Mn diffusion along the coincidence interface of Cu(111) with Si-terminated 3C-SiC(111), matched at 13:9 surface cells, rotated by 13.9°, SiC strained by -1.4% and -1.4% by DFT (PBEsol) (remark: the same calculation in r2SCAN missed its lab check; an idealized interface) => diffusion activation energy along [-101], including any defect formation 2.20 eV, diffusion activation energy along [1-21], including any defect formation 2.20 eV, activation energy difference relative to bulk diffusion, along the easiest direction 0.17 eV, difference between grain-boundary and bulk activation energies plus segregation energy (lowest-barrier direction) -0.18 eV
the gas-phase dissociative electron attachment e⁻ + BClBr → BBr + Cl⁻ by B2GP-PLYP-D3(BJ)//ωB97X-D3(BJ) (remark: not checked against measurements) => thermochemical threshold at 0 K 0.11 eV
C (space group Fd-3m), Mo on C's site, neutral, 2 unpaired electrons, 1e20 defects/cm³ by PBEsol (partly with r2SCAN force constants) + T-matrix and Boltzmann transport (remark: the same calculation in r2SCAN missed its lab check; leaves out scattering by the defect's spin or reorientation; from a small supercell, whose images affect the defect strongly) => mean rate of pure mass-difference scattering of phonons by defects at 4 THz 3.6 ns⁻¹, mean rate of pure mass-difference scattering of phonons by defects at 6 THz 45 ns⁻¹, mean rate of pure mass-difference scattering of phonons by defects at 8 THz 660 ns⁻¹, mean rate of pure mass-difference scattering of phonons by defects at 12 THz 130 ns⁻¹, mean rate of pure mass-difference scattering of phonons by defects at 16 THz 63 ns⁻¹, mean rate of pure mass-difference scattering of phonons by defects at 24 THz 79 ns⁻¹
normally bonded Si-Si pair near the interface between SiO2 and the (001) face of Si0.5Ge0.5 constrained to the Si in-plane lattice parameter, 1.6 Å into the Si0.5Ge0.5 from interface 1, total charge +1, reaction: Si-H-Si → Si-Si + H on a nearby anion by HSE06 + transition-state theory with a kT/h prefactor (remark: one path at one site in one model; not checked against measurements) => log10 of the forward rate constant (s⁻¹) from the ZPE-corrected barrier at 125 °C -4.8, log10 of the forward rate constant (s⁻¹) from the ZPE-corrected barrier at 400 °C 2.7
TiN(100) surface, no adsorbates or surface termination groups, reaction SiMe3Cl → SiMe3* + Cl* (dissociative adsorption), 1.16 nm² cell by RPBE//r2SCAN+rVV10 (remark: not checked against measurements; its electronic state is in doubt) => adsorption energy of the reactant before it reacts (negative values mean binding) 0.37 eV
EtCpH* on Ru(0001), EtCpH: 1-ethylcyclopentadiene by detailed balance with unit sticking on r2SCAN+rVV10//rev-vdW-DF2 (remark: the same calculation in rev-vdW-DF2 missed its lab check on binding energies) => base-10 logarithm of the desorption rate constant in s⁻¹ at 200 °C -11.8, base-10 logarithm of the desorption rate constant in s⁻¹ at 300 °C -6.5, base-10 logarithm of the desorption rate constant in s⁻¹ at 400 °C -2.8
carbon-doped oxide (SiCOH) with one CH3 per Si (amorphous Si22C22O33H66 model), one triplet O2 molecule, at one cell's bottleneck, centred 1.5 Å from the nearest atom of the undisturbed glass, closest contact O to H 2.47 Å by PBE0-D3(BJ) on r2SCAN+rVV10 geometries (remark: not checked against measurements; the glass is a bond-switching model; the search can miss sites where the gas takes an electron or reacts; the gas only turns or shifts at the saddle; the top is approximate, as no saddle converged) => permeation barrier (highest point on the lowest-barrier path through the glass, relative to the free gas) 0.15 eV, bottleneck energy of the easiest diffusion path through the glass, relative to the most stable site 0.31 eV
Si(110) surface with each topmost Si atom bonded to one H atom, etch step (*Si)(*SiH)2SiF + HF(g) + NH3(g) → (*Si)(*SiH)SiF2 + *SiH2 + NH3(g) (HF breaking the Si-Si chain bond, with NH3 as the proton's relay), 1.25 nm² cell by rev-vdW-DF2//r2SCAN+rVV10 (remark: r2SCAN+rVV10 missed its lab check on barriers) => energy barrier from the adsorbed reactants to the transition state 1.35 eV, ΔE‡ measured from the separated reactants 0.39 eV, backward activation energy Ea,b (adsorbed products as reference) 0.98 eV
amorphous HfO2 with 6.7×10¹⁴ OH/cm², reaction O-H* + BCl3 → O-BCl2* + HCl, 1.19 nm² cell by HSE06-D3(BJ)//r2SCAN+rVV10 (remark: not checked against measurements; one patch of a glass that a learned potential made) => ΔE, separated reactants → separated products -1.12 eV
gas-phase electron–SF2Br collision process yielding the SFBr⁺ fragment ion, a neutral F atom and 2 free electrons by CCSD(T)//ωB97X-D3(BJ) (remark: not checked against measurements) => thermochemical threshold at 0 K 11.49 eV
p(2×1)-O/Mo(110) (0.5 ML, threefold hollow), surface Mo atom (bonded to 2 O and 10 Mo, and to O of the adsorbate; 1.1 Å below the adsorbate-free surface's top heavy atom) beside intact adsorbed benzaldehyde, coverage 0.89 per nm² by PBEsol ΔSCF on r2SCAN+rVV10 geometries (remark: its lab check passed, but had no case like this) => binding energy of the Mo 3d5/2 photoemission line (zero at the Fermi level, calibrated using one measured line) 228.34 eV, Mo 3d5/2 relative binding energy (substrate line set to zero) 0.45 eV
B4 ZnO, manganese incorporated on the zinc sublattice (Mn(Zn)), with the pure elements as reservoirs by r2SCAN with HSE06 band edges (remark: not checked against measurements) => formation energy ΔEf with the Fermi level at the center of the bandgap -0.73 eV, stable charge state q at midgap EF 1 e
fluorinated monoclinic ZrO2(-111), with 18.0 F per nm², reaction Zr* + 4 F* + PMe3(g) → Zr vacancy + ZrF4(PMe3)(g) at a top Zr atom (originally bonded to already come out onto the surface, 6.4 Å from its site, and has 6 F), in a rebuilt form of the surface, 1.33 nm² cell by r2SCAN+rVV10 (remark: not checked against measurements; the surface has many rebuilt forms, and lower ones may exist; the surface is metastable, as it has a lower form) => overall reaction energy per atom removed 1.61 eV
electron-impact production of Br⁺ from gaseous OsBr with neutral Os and 2 free electrons in the final state by B2GP-PLYP-D3(BJ)//ωB97X-D3(BJ) (remark: not checked against measurements; includes a large, rough spin-orbit shift) => thermochemical threshold at 0 K 14.69 eV
N on O's site near the interface of amorphous HfO2 on amorphous In3GaZn2O8, 6.4 Å into the amorphous In3GaZn2O8 from interface 1 by HISS (remark: one site in one model; includes a wider rearrangement of the stack; the same calculation in HSE06 missed its lab check) => (+3/+2) charge transition level above the a-In3GaZn2O8 VBM 1.57 eV
a-GaZnO (Ga:Zn = 5:1), Zn atom (bonded to 3 O; to 4 O without the defect; 3.23 Å from the defect) at an O vacancy holding two H (charge +2; as one H on metal and a hydroxyl; the missing O was bonded to 2 Ga and 2 Zn; nearest metals Ga at 1.8 Å, Zn at 2.2 Å, Ga at 2.3 Å, Zn at 2.5 Å and Ga at 3.2 Å) by LAK on r2SCAN geometries (remark: such values missed their lab check; a learned potential made the glass) => ⁶⁷Zn quadrupole coupling constant (C_Q) 46.5 MHz